DFT results

cyclo[CCCH2CHCHCHCH2CH]* → cyclo[CCCH2CHCHCCH2CH]* + H* on Rh(211) / r2SCAN+rVV10//rev-vdW-DF2 (remark: not checked against measurements; the slab's lower magnetic state isn't used) / ΔE of reaction with adsorbates at infinite separation 0.33 eV
Si–N bond cleavage in Si(NHSiH3)3-NH2 (a silicon nitride cluster model) by OH⁻ with N(CH3)4⁺ in aqueous solution, extra explicit H2O: 3, etchant: 1 mol/L, preassociated, mechanism: associative / ωB97M-V/SMD//B3LYP-D4 (remark: this method missed its lab check) / ΔE_elec of the product complex vs. separated reactants -123.7 kJ/mol
GaN (gallium nitride) [P6_3mc, #186], wurtzite phase, sheared on the (0001) plane in the [1-100] direction under 4 GPa constant confining pressure, remaining stresses relaxed, stress and strain measured from the hydrostatically compressed state / DFT-PBEsol (remark: not checked against measurements) / theoretical shear strength at the first true-stress peak 19.3 GPa / γ_eng at τ_peak 31.5 %
SiGe (F-43m) with Ga on 3.12% of the Ge sites (7.3×10²⁰ cm⁻³), ordered alloy, periodic array of neutral dopants, at the undoped r2SCAN lattice, no spin-orbit coupling / DFT (r2SCAN) (remark: not checked against measurements) / height of the L valley above the bottom of the conduction band in the pure host 0.421 eV / L-valley energy shift with respect to the CB edge due to doping 0.012 eV
amorphous InGaZnO_x (In/Ga/Zn molar ratio 2/1/1), In atom (neighbours O at 2.13, 2.16, 2.22, 2.24, 2.25, 2.28 and 2.45 Å; nearest metal Ga at 3.00 Å; 3.58 Å from the defect) at an O vacancy holding one H (charge 0; as H on metal; the missing O was bonded to 3 In and 1 Ga; nearest metals In at 1.8 Å, In at 2.4 Å, Ga at 2.5 Å, In at 3.5 Å and In at 3.6 Å) / DFT (r2SCAN) (remark: a learned potential made the glass; this form is never the stable one in HSE06) / s-orbital spin population in the atom's PAW sphere 0.003 electrons / l = 1 projected spin population in the atom's PAW augmentation sphere 0.002 electrons / local d spin magnetization in the PAW sphere 0.002 electrons
TiAl3 (titanium trialuminide) [I4/mmm, #139], Fe diffusion by exchange with a vacancy, substituting for Al, as a complex with a vacant Al site / optB86b-vdW on r2SCAN geometries (remark: the same calculation in r2SCAN missed its lab check; an upper bound) / activation energy for diffusion with a frozen-in vacancy concentration 0.63 eV
gaseous Fe(C4H6)(CO)2, name: (butadiene)dicarbonyliron / binary-encounter-Bethe (BEB) theory on Hartree-Fock orbitals with an ωB97M-V threshold (remark: not checked against measurements; Hartree-Fock's electronic state may differ from DFT's; a ground state's spin is unsure) / total cross section for ionization by electron impact at 8 eV 0.0556 Å² / total cross section for ionization by electron impact at 10 eV 0.592 Å² / total cross section for ionization by electron impact at 12 eV 1.19 Å² / total cross section for ionization by electron impact at 15 eV 2.26 Å² / total cross section for ionization by electron impact at 20 eV 4.92 Å² / total cross section for ionization by electron impact at 30 eV 9.98 Å²
aqueous [MoO3(C2H3O2)2(H2O)]²⁻ ion, distorted octahedral, singlet, ligand bound by 2 carboxyl O; ligand, in any protonation state: acetate / B3LYP-D4/C-PCM with no outer waters / Mo-O(carboxy) bond length 2.247 Å / molybdenum–oxo bond distance 1.743 Å / length of the Mo–O(aqua) bond 2.309 Å
a-SiO2 (4.1 OH/nm²), reaction O-H* + Mo(C6H6)2 → O-Mo(C6H6)(C6H6·H)* at a full inhibitor layer of bis(dimethylamino)dimethylsilane (bound by SiMe2(NMe2)2 + H* → SiC4H12N* + C2H7N; 2.1 per nm²), 10 Pa gas pressure, 1.45 nm² cell / transition-state theory on rev-vdW-DF2//r2SCAN+rVV10 (remark: not checked against measurements; a structure isn't fully relaxed; one patch of a glass that a learned potential made; the product can fall back, so it assumes a further step that takes 1 s; the slab has a lower form; with estimated vibrations) / log10 of the net turnover frequency in s⁻¹ at 150 °C, neglecting competing reactions -29.6 / log10 of the net turnover frequency in s⁻¹ at 250 °C, neglecting competing reactions -26.7 / log10 of the net turnover frequency in s⁻¹ at 350 °C, neglecting competing reactions -24.7
Sn + Ta system (two neutral atoms in free space), lowest-energy electronic solution found, classical scattering integral over the repulsive part of the pair potential, energy as E_CM / scalar-relativistic ωB97M-V (remark: not checked against measurements) / σ_m at 100 eV 5.56 Å² / σ_m at 300 eV 3.58 Å² / σ_m at 1000 eV 2.05 Å² / σ_m at 3000 eV 1.16 Å²
underdense amorphous InGaZnO4 of density 5.53 g/cm³, O atom (neighbours Ga at 1.77 Å (which has 4 O), Zn at 1.91 Å (4 O), Zn at 1.94 Å (5 O)), sample 2, generated by quenching, no defect introduced, smeared by 1 eV, energy axis anchored to the peak position measured for ZnO / r2SCAN with half a core hole (remark: such values missed their lab check; a learned potential made the glass) / O K-edge XANES onset energy at σ = 0.25 Mb 532.55 eV / E_centroid (O K-edge XAS, 528–548 eV) 538.96 eV / O K-edge absorption peak energy (single peak) 537.4 eV
clean Ge(001) 2×1, reaction Si (second layer) + Ge (top layer) → Si (top layer) + Ge (second layer) (direct exchange between the top two layers; the two bonded atoms swap places directly, with no adatom or vacancy to help), lateral cell area of 2.56 nm² / transition-state theory on r2SCAN+rVV10 (remark: not checked against measurements) / log10(k/s⁻¹) at 300 °C -2.3 / log10(k/s⁻¹) at 400 °C 0.1 / log10(k/s⁻¹) at 500 °C 1.9
Ba5Al5Sn [P-6m2], r2SCAN structure / LAK / product of bulk resistivity and electron mean free path for current along a, with constant mean free path 46.5 ×10⁻¹⁶ Ω m² / c-axis ρ₀λ figure of merit in the constant-mean-free-path approximation 57.9 ×10⁻¹⁶ Ω m² / product of bulk resistivity and electron mean free path ρ_0λ (constant λ, conductivity averaged over directions) 49.7 ×10⁻¹⁶ Ω m²
tetragonal (P42/nmc) ZrO2 with Al on 6.25% of the cation sites, compensating vacancies on 1.56% of the O sites and uncompensated vacancies on 1.56% of the O sites, stress-free, one quasi-random Zr30Al2O62 cell / hybrid DFT (HSE06) (remark: not checked against measurements) / average high-frequency dielectric constant ε_∞ 4.80
TiN(111), with a full layer of O in the places of the next N, and H on one O in three, C atom (bonded to 2 H, C and Ga; one of 3 alike) of intact adsorbed GaEt3, coverage 1.08 per nm² / r2SCAN ΔSCF on r2SCAN+rVV10 geometries (remark: not checked against measurements; an idealized termination; the hole is probably overscreened in this small cell) / core-level C 1s binding-energy shift (relative to C bonded to 2 H, C and Ga in gaseous GaEt3, after adding the adsorbate-free surface's work function) -1.92 eV / final-state (screening) part of the C 1s shift (relative to C bonded to 2 H, C and Ga in gaseous GaEt3, after adding the adsorbate-free surface's work function) -1.33 eV
HfO2 on Si(001), O atom (bonded to 2 Si at 1.64 Å with an angle of 157°; 1.6 Å from the defect's centre; 0.2 Å into the Si from the interface) at a Si dangling bond (backed by two Si and one O) (charge 0; spin moment 1 μB; 0.6 Å into the Si from the interface) in a stack / HSE06 ΔSCF (remark: atoms' shifts narrowly missed their lab check; one small model of the interface; the mean of any spin-split line; includes this model's interface dipole) / O 1s BE shift (reference: mean peak position inside the amorphous HfO2, defect absent) 0.56 eV